Computed values

crystal	symmetry	case	functional	remark	result
BaRu2SiP	I4mm	-	PET-OMAD-S (machine-learned potential)	without LO-TO splitting	maximum zone-center phonon frequency (no LO-TO splitting) 394 cm^-1
V2NbTiN4	No. 123	(110) biaxial strain, ε = -1%	DFT-PBEsol	-	volume 9.1 Å³/atom